Simulation summary

rhombohedral Zr3O (space group No. 155)
functional: r2SCAN meta-GGA
net magnetic moment: 0.00 μB/atom